| Compound | Symmetry | Case | Method | Remark | Result |
|---|---|---|---|---|---|
| Ag2Li2MoO4 | C2/m, No. 12 | - | PBEsol+DMFT | - | calculated energy gap 0.0 eV |
| SrBi2S4 | R3m, No. 160 | R3m order with 20% unlike pairs | LDA | doubtful: it includes the strain energy of another functional's geometry | E − E(R-3m order, 40% unlike pairs) 159.4 meV/atom |
| PdNiAuIn | Pmmm | - | vdW-DF-cx | - | cell volume per atom 16 A^3/atom |
| Nb3W5 | Im-3m, No. 229 | - | HSE03+SOC | - | calculated energy gap 0.0 eV |